{"formula": "RbAgTe", "sg": "P63/mmc", "xc": "HSE06 hybrid DFT", "theoretical lowest direct bandgap [eV]": 1.32}
{"formula": "VOs", "sg": "Pm-3m", "xc": "r2SCAN meta-GGA", "formation energy [eV atom⁻¹]": -0.32}
{"formula": "KSbF6", "sg": "Fm-3m", "xc": "r2SCAN meta-GGA", "density [g/cm³]": 2.46, "formation energy with respect to competing phases [meV atom⁻¹]": 19, "cohesion energy [eV atom⁻¹]": 3.84, "lab value": "KSbF6 (cubic, Ia-3): density = 3.457 g/cm³"}
{"formula": "ordered Mg0.5Zn0.5Po", "sg": "I-42d", "xc": "r2SCAN meta-GGA", "formation energy [eV atom⁻¹]": -0.54}
{"formula": "Li2Mn2OS2", "sg": "Cmce", "xc": "r2SCAN meta-GGA", "maximum on-site magnetic moment [Bohr magnetons]": 3.92, "spontaneous magnetization [T]": 0.00, "E(lowest non-FM order) − E(FM) [meV per magnetic atom]": -164}
{"formula": "ZrReSi", "sg": "P-62m", "xc": "r2SCAN meta-GGA", "density [g/cm³]": 10.56, "cohesion energy [eV atom⁻¹]": 6.80, "D(EF) [per eV per atom]": 0.25}
{"formula": "LiSmO2", "sg": "P21/c", "xc": "r2SCAN meta-GGA", "density [g/cm³]": 6.66, "formation energy with respect to competing phases [meV atom⁻¹]": -10, "lab value": "density = 6.64 g/cm³ (δ, powder, from unit cell)"}
{"formula": "KAuCl3", "sg": "I4/mmm", "xc": "HSE06 hybrid DFT", "theoretical lowest direct bandgap [eV]": 0.66}
{"formula": "V3Si5P", "sg": "C2", "xc": "r2SCAN meta-GGA", "density [g/cm³]": 4.84, "formation energy with respect to competing phases [meV atom⁻¹]": 43, "cohesion energy [eV atom⁻¹]": 5.00, "D(EF) [per eV per atom]": 0.42}
{"formula": "ScTiTa2CN3", "sg": "P3m1", "xc": "r2SCAN meta-GGA", "density [g/cm³]": 10.04, "formation energy with respect to competing phases [meV atom⁻¹]": 24, "cohesion energy [eV atom⁻¹]": 7.39, "D(EF) [per eV per atom]": 0.06}
{"formula": "CoCrO3", "sg": "R3c", "xc": "r2SCAN+rVV10", "maximum on-site magnetic moment [Bohr magnetons]": 2.34, "spontaneous magnetization [T]": 0.78}
{"formula": "TlBiO2", "sg": "P21/m", "xc": "DD-RSH-CAM with spin-orbit coupling", "theoretical band gap [eV]": 2.21}
{"formula": "MgMnVTe3", "sg": "Amm2", "xc": "r2SCAN meta-GGA", "net magnetic moment μ [μ_B/atom]": 0.00}
{"formula": "NaHF2 (sodium acid fluoride)", "sg": "R-3m", "xc": "HSE06 hybrid DFT", "theoretical band gap [eV]": 9.22}
{"formula": "LuMg2Rh", "sg": "Cmcm", "xc": "r2SCAN meta-GGA", "formation energy [eV atom⁻¹]": -0.47}
{"formula": "Eu3B2N4", "sg": "Immm", "xc": "r2SCAN meta-GGA", "maximum on-site magnetic moment [Bohr magnetons]": 6.72, "spontaneous magnetization [T]": 1.84, "abs(P(EF)) [%]": 94, "E(lowest non-FM order) − E(FM) [meV per magnetic atom]": 15}